Computed values

With r²SCAN, we obtain for the gadolinium chromium boride GdCrB4 (Pbam) (remark: the magnetic order is undecided) a magnetization M of 0.00 μB/atom.

With r2SCAN+rVV10, we obtain for scandium oxyiodide (Pmmn) a magnetization M of 0.00 μB/atom.

With HSE06, we obtain for namansilite (MnNaSi2O6) (remark: the magnetic order is undecided) a magnetization M of 0.40 μB/atom.

Calculations on zinc-blende AlP (F-43m) with HSE06 yield a magnetization M of 0.00 μB/atom.

With r²SCAN, we obtain for chromium borate (R-3c) a magnetization M of 0.00 μB/atom.

Calculations on Rh2MoO6 (P42/mnm) with r2SCAN+rVV10 yield a magnetization M of 0.00 μB/atom.

With LAK, we obtain for the niobium beryllium silicide Nb2Be3Si (Fmmm) a magnetization M of 0.00 μB/atom.

With r2SCAN0, we obtain for the zirconium tin oxide Zr15SnO32 (P1) a magnetization M of 0.00 μB/atom.

Calculations on LaScTeO6 (P-31c) with r²SCAN yield a magnetization M of 0.00 μB/atom.

Calculations on the barium strontium mercury sulfide BaSr8Hg7S16 (P-1) with HSEsol yield a magnetization M of 0.00 μB/atom.

With r²SCAN, we obtain for K2ZnSiO4 (Pca21) a magnetization M of 0.00 μB/atom.

With r2SCAN+rVV10, we obtain for indium monotelluride (I4/mmm) a magnetization M of 0.00 μB/atom.